Simulation summary

According to HSE06 hybrid DFT, CaHgO2 (R-3m) has a calculated least direct gap of 4.25 eV. At the r2SCAN meta-GGA level, cubic Laves phase LaOs2 shows a formation energy of -0.03 eV per atom. At the r²SCAN+rVV10 level, CaAg2CdCl6 (R-3) shows a calculated band gap of 3.14 eV. At the r2SCAN meta-GGA level, LaHI2 (P6_3/mmc) (temperature: 300, carriers: holes, doping: 19) shows a share of polar phonons in the pure crystal's scattering of holes at 300 K of 92 %, a holes' deformation potential of 1.0 eV and an electronic permittivity, as AMSET was given it of 4.8. According to r2SCAN meta-GGA, RhPdBe2 (Fm-3m) has a resistivity at 300 K of a square wire 8 nm wide in r2SCAN of 17.2 μΩ cm. According to r2SCAN meta-GGA, Ba2PdRhN2 (Pmmm) has a resistivity at 300 K of 7.5 μΩ cm. According to linear response in r²SCAN, CaYAl2Si2 (P-6m2) has an electron-phonon coupling λ of 0.54. At the r2SCAN meta-GGA level, MgF2 (I4/m) shows a formation energy of -3.77 eV per atom. Measurements on MgF2 (P42/mnm) find a formation enthalpy of -1123.4 kJ/mol (298 K). At the r²SCAN, static, by perturbation theory level, RbAlTiO4 (Pna2_1) shows a powder's static d of 1.43 pm/V and a static d for like polarisations in the best direction of 2.18 pm/V. According to r2SCAN meta-GGA, NaBrF4 (I4/mcm) has a highest vibration at Γ, without the longitudinal shift of 515 cm⁻¹, a strongest Raman line between 120 and 400 cm⁻¹ of 125 cm⁻¹, a scattering efficiency of the strongest Raman line between 120 and 400 cm⁻¹ of 93.2 10⁻⁹ per cm and steradian, a scattering efficiency of all the Raman lines between 120 and 400 cm⁻¹, longitudinal ones aside of 155.5 10⁻⁹ per cm and steradian and a share of the strongest Raman line between 120 and 400 cm⁻¹ in the spectrum's area of 13 %. According to r2SCAN meta-GGA, Rb4BrF3 (R-3m) has a formation energy of -2.61 eV per atom. According to r²SCAN+rVV10, Tl2IBr (Cmcm) has a density of 6.88 g/cm³, an energy above competing phases of 34 meV/atom and a cohesive energy of 2.72 eV/atom. At the r2SCAN meta-GGA level, MgAl3B2 (P3m1) shows a formation energy of -0.04 eV per atom. According to r²SCAN+U, SrNiO3 (P63mc) has a formation energy of -1.85 eV per atom. At the the Bethe-Salpeter equation (on r²SCAN's bands) level, K3RhCl6 (P2_1/c) shows a binding energy of the lowest singlet exciton by the Bethe-Salpeter equation of 2.665 eV, a separation of the lowest singlet from the first that isn't dark of 2019 meV and a height of the lowest singlet exciton above the lowest triplet of 427.4 meV. At the r2SCAN meta-GGA level, Hg2O (P2_1/m) (temperature: 600, doping: 20) shows a two-signed Seebeck coefficient at 600 K of 145 μV/K.